- the reaction Hf(NH)Br4* → Hf(HBr)NBr3* on Hf/N-terminated HfN(100): r²SCAN+rVV10//rev-vdW-DF2 (remark: this method puts whole depositions too far uphill) ΔE_r (each adsorbed species calculated separately) 2.39 eV